Task: estimate the DFT (PBEsol) result for the Σ13 coincidence site lattice (431)[1̄11] symmetric tilt boundary in body-centred cubic Nb (remark: the same calculation in r2SCAN missed its lab check; may depend on the cell's size).
Answer: grain boundary energy per unit area 1.123 J/m2

Task: estimate the r2SCAN + T-matrix and Boltzmann transport result for a vacancy on Ga's site in α-Ga2O3 (R-3c) (charge -3, no free-carrier scattering, 1e20 defects/cm³, 300 K, relaxation-time approximation) (remark: this method missed its lab check on dopants that give free carriers; the defect's scattering is probably a little low; the change in the bonds probably reaches beyond the atoms calculated; a lower structure may have been missed; this charge state may not be the stable one).
Answer: vibrational frequency below which modes carry 50% of the phonon heat flux 2.3 THz and phonon mean free path Λ corresponding to a normalized cumulative thermal conductivity of 50% 66 nm

Task: estimate the DD-PBE0 on HSE06 geometries result for a substitutional C impurity at the Si site adjacent to a substitutional C impurity at the Si site (C_Si–C_Si) in α-quartz silica (P3₂21) (charge +1, spin 1/2, about C1 symmetry, nucleus: Si with 4 O at 1.61 Å, 3.53 Å from the atom with the most spin).
Answer: atomic spin population (Voronoi partitioning) 0.000 electrons

Task: estimate the DFT (r2SCAN) result for D022 Al3Ti(112) with one adsorbed N atom per cell (110 Å² surface cell) (remark: not checked against measurements).
Answer: fraction of reflected electrons with conserved in-plane wavevector 0.58 and electron band-switching probability on reflection 0.31

Task: estimate the CCSD(T)//PBE0-D3(BJ) result for the gas-phase reaction AsH2(OSiMe3) → AsH2 + OSiMe3 (remark: not checked against measurements).
Answer: bond dissociation enthalpy (BDE) at 298 K 336.8 kJ mol⁻¹

Task: estimate the HSE06 on r2SCAN+rVV10 geometries result for an unsupported 6-cation-layer Hf₀.₅Zr₀.₅O₂ (100) slab cleaved from the monoclinic P21/c phase (alternating Hf/Zr layers, 1 substitution(s) of 2 F for one O per 27 Å² cell on each side) (remark: this method missed its lab check; the k-mesh can miss a band edge).
Answer: IE from the bulk valence band edge (higher-E_vac face) 9.92 eV and ionisation energy I from bulk Ev at the face with lower E_vac 9.79 eV

Q: What does PBEsol on HSE06 geometries give for As on Si's site next to Pt on Si's site in diamond cubic Si (Fd-3m) (charge -1, spin 1, about C3v symmetry, nucleus: Si with 3 Si at 2.34 to 2.36 Å and 1 As at 2.37 Å, 3.88 Å from the atom with the most spin, mean of 3 alike) (remark: the ground state is unsure; sensitive to the k-mesh; rough, as it's sensitive to the k-mesh; the isotropic part lacks core polarization)?
A: The Si-29 contact hyperfine constant is -3.79 MHz and the anisotropic HF interaction constant b for ²⁹Si (defined by A∥ = a + 2b) is -0.67 MHz.

Task: estimate the DFT (PBEsol) result for C at the Σ7 (21-30)[0001] symmetric tilt grain boundary in hcp Ru (1.64 solute atoms per nm²) (remark: the same calculation in r2SCAN missed its lab check).
Answer: impurity segregation energy at its preferred segregation site, relative to its preferred site in bulk ruthenium (negative if bound) -1.30 eV